Formula; Space group; Method; Result; measured
calcium yttrium germanide CaYGe3; No. 11; DFT-r2SCAN; net magnetization 0.00 μ_B/atom; -
niobium oxide phosphate; No. 29; DFT-r2SCAN; "shear modulus 54 GPa; Young's modulus 123 GPa"; -
ScFe2Si2; I4/mmm; DFT-r2SCAN; K0 133 GPa; -
hafnium telluride Hf3Te2; No. 139; r²SCAN+rVV10; net magnetization 0.00 μ_B/atom; -
Ag2CdGeTeSe3; No. 8; r²SCAN+rVV10; "shear modulus 13 GPa; Young's modulus 36 GPa"; -
zinc rhenium nitride Zn5Re2N8; No. 119; DFT-HSE06; net magnetization 0.00 μ_B/atom; -
SbAsSeS2; P21/c; r²SCAN+D4; cell volume per atom 26.2 Å3/atom; -
titanium indium nitride Ti2In2N; No. 164; DFT-r2SCAN; cell volume per atom 16.2 Å3/atom; -
rubidium potassium copper selenide RbKCu2Se2; No. 164; DFT-HSE06; cell volume per atom 25.6 Å3/atom; -
WC-type molybdenum monocarbide; -; DFT-r2SCAN; theoretical energy band gap 0.00 eV; MoC (phase not stated): band gap 0 eV (a metal, no gap)
lithium magnesium titanium oxide Li2MgTi3O8; No. 212; DFT-PBEsol; K0 120 GPa; -
mercury pyroantimonate; No. 227; SCAN; net magnetization 0.00 μ_B/atom; -